Calculated properties

crystal  space group  system  theory  remark  result  experiment
ThSi  P63/mmc  +1.5% uniaxial strain along [0001]  PET-OMat-S (machine-learned potential)  -  lowest ω<sub>opt</sub>(Γ) (< 0 if imaginary) 65.81 cm⁻¹  -
ordered InSe<sub>0.5</sub>S<sub>0.5</sub>  R3m  biaxially strained by -0.75% in the (0001) plane  PBE+D3(BJ)  -  lowest ω<sub>opt</sub>(Γ) (< 0 if imaginary) 42.25 cm⁻¹  -
Sn3SiO8  R-3  +2.4% biaxial strain in the (0001) plane, other dimensions held  DFT-PBEsol  -  lowest ω<sub>opt</sub>(Γ) (< 0 if imaginary) 91.23 cm⁻¹  -
C<sub>3</sub>HfN<sub>6</sub>Sr  R3  -  PET-OMAD-S (machine-learned potential)  -  lowest ω<sub>opt</sub>(Γ) (< 0 if imaginary) 87.51 cm⁻¹  -
L10 CuNi  -  biaxially strained by +4.5% in the (100) plane  DFT (LDA)  -  lowest ω<sub>opt</sub>(Γ) (< 0 if imaginary) 167.9 cm⁻¹  -
wurtzite CdSe  -  biaxially strained by +1.2% in the (0001) plane  DFT-PBE  -  lowest ω<sub>opt</sub>(Γ) (< 0 if imaginary) 37.40 cm⁻¹  -
GeSb2Se2Te2  R-3m  -  SevenNet-l3i5 (machine-learned potential)  -  lowest ω<sub>opt</sub>(Γ) (< 0 if imaginary) -60.06 cm⁻¹  -
CuH<sub>3</sub>K  Pm-3m  -  DFT-PBEsol  -  lowest ω<sub>opt</sub>(Γ) (< 0 if imaginary) 193.6 cm⁻¹  -
MgZnO2  P3m1  +2% biaxial strain in the (0001) plane  DFT-PBE  -  lowest ω<sub>opt</sub>(Γ) (< 0 if imaginary) 137.7 cm⁻¹; orientationally averaged electronic relative permittivity ε<sub>r</sub>,∞ 3.827; mean long-wavelength refractive index 1.956  -
3C-SiC  F-43m  -2% biaxial strain in the (111) plane  DFT-PBE  -  lowest ω<sub>opt</sub>(Γ) (< 0 if imaginary) 791.8 cm⁻¹; orientationally averaged electronic relative permittivity ε<sub>r</sub>,∞ 6.896; mean long-wavelength refractive index 2.626; birefringence (n<sub>e</sub> − n<sub>o</sub>) 0.034  unstrained SiC (3C, F-43m): electronic permittivity = 6.5; unstrained SiC (α (4H or 6H)): size of the birefringence = 0.043 (single crystal, at 589 nm); unstrained SiC (β, F-43m): refractive index = 2.647 (at 589 nm)
Pt2Co3Si10  R-3m  -  PET-OMat-S (machine-learned potential)  -  lowest ω<sub>opt</sub>(Γ) (< 0 if imaginary) 27.31 cm⁻¹  -
InTe  -  freestanding sheet  DFT-PBE  -  lowest ω<sub>opt</sub>(Γ) (< 0 if imaginary) 28.94 cm⁻¹  -
AgAlLi<sub>4</sub>Pt<sub>2</sub>  R-3m  -  MACE-MPA-0 (machine-learned potential)  -  lowest ω<sub>opt</sub>(Γ) (< 0 if imaginary) 55.02 cm⁻¹  -
ordered Hf<sub>0.5</sub>Ti<sub>0.5</sub>O<sub>2</sub>  P2<sub>1</sub>2<sub>1</sub>2  +3% shear deformation between [100] and [010]  DFT-PBEsol  -  lowest ω<sub>opt</sub>(Γ) (< 0 if imaginary) 105.0 cm⁻¹; orientationally averaged electronic relative permittivity ε<sub>r</sub>,∞ 6.108; mean long-wavelength refractive index 2.471  Hf0.5Ti0.5O2 (orthorhombic, Pbcn): refractive index = 2.2 (film, at 550 nm, annealed, XPS Hf:Ti 0.38:0.62)
FeMnPdNi  Pmmm  -  MACE-MPA-0 (machine-learned potential)  -  lowest ω<sub>opt</sub>(Γ) (< 0 if imaginary) 147.4 cm⁻¹  -
AgCoFePb  F-43m  -  EAM (force field)  -  lowest ω<sub>opt</sub>(Γ) (< 0 if imaginary) 124.8 cm⁻¹  -
tetragonal PSn  -  -3% biaxial strain parallel to (001), zero out-of-plane strain  DFT-PBE  -  lowest ω<sub>opt</sub>(Γ) (< 0 if imaginary) 237.7 cm⁻¹  -
ordered Sn<sub>0.2</sub>Si<sub>0.8</sub>C  P3m1  -  DFT-r2SCAN  -  lowest ω<sub>opt</sub>(Γ) (< 0 if imaginary) 107.6 cm⁻¹  -
PtS2  P-3m1  +2% biaxial strain in the (0001) plane, other dimensions held  DFT (LDA)  -  lowest ω<sub>opt</sub>(Γ) (< 0 if imaginary) 284.2 cm⁻¹  -
In2PSb  P-4m2  -  DFT-r2SCAN  -  lowest ω<sub>opt</sub>(Γ) (< 0 if imaginary) 52.16 cm⁻¹  -
AgO<sub>3</sub>P  R3m  -  rev-vdW-DF2  -  lowest ω<sub>opt</sub>(Γ) (< 0 if imaginary) -129.3 cm⁻¹  -
S  P3<sub>2</sub>21  ε_[1-100] = -1.5%, uniaxial  PET-MAD-S 1.6+D3(BJ) (machine-learned potential)  -  lowest ω<sub>opt</sub>(Γ) (< 0 if imaginary) 118.4 cm⁻¹  -
CdCu<sub>4</sub>Mg<sub>3</sub>O<sub>8</sub>  Pm  -  MACE-MPA-0 (machine-learned potential)  -  lowest ω<sub>opt</sub>(Γ) (< 0 if imaginary) 44.09 cm⁻¹  -
Al<sub>2</sub>NP  P-4m2  biaxially strained by +0.8% in the (110) plane  PET-OMAD-S (machine-learned potential)  -  lowest ω<sub>opt</sub>(Γ) (< 0 if imaginary) 209.9 cm⁻¹  -
In<sub>2</sub>Na  I4/mmm  -  PW91  -  lowest ω<sub>opt</sub>(Γ) (< 0 if imaginary) 58.02 cm⁻¹  -
Ga<sub>5</sub>InN<sub>8</sub>Sc<sub>2</sub>  P-42m  -  GFN1-xTB (tight binding)  -  lowest ω<sub>opt</sub>(Γ) (< 0 if imaginary) 66.75 cm⁻¹  -
ZrNbN2  P4/mmm  -  DFT-PBE  -  lowest ω<sub>opt</sub>(Γ) (< 0 if imaginary) 128.3 cm⁻¹  -
cubic perovskite I<sub>3</sub>KSn  Pm-3m  under an applied pressure of 2 GPa  DFT-PBEsol  doubtful: the k-mesh, or the interpolation on it, may be too coarse  lowest ω<sub>opt</sub>(Γ) (< 0 if imaginary) -42.03 cm⁻¹  -
rutile-type O<sub>2</sub>Ru  -  ε_[001] = +1%, uniaxial  optB88-vdW  -  lowest ω<sub>opt</sub>(Γ) (< 0 if imaginary) 167.1 cm⁻¹  -
AgInTi<sub>2</sub>  P4mm  ε_[100] = +1%, uniaxial  PET-OMat-S (machine-learned potential)  -  lowest ω<sub>opt</sub>(Γ) (< 0 if imaginary) 109.2 cm⁻¹  -
Sn  I4/mmm  -  GFN1-xTB (tight binding)  -  lowest ω<sub>opt</sub>(Γ) (< 0 if imaginary) -25.79 cm⁻¹  -
t-Te  -  ε_[1-100] = +1.5%, uniaxial  DFT-PBEsol  -  lowest ω<sub>opt</sub>(Γ) (< 0 if imaginary) 80.69 cm⁻¹  -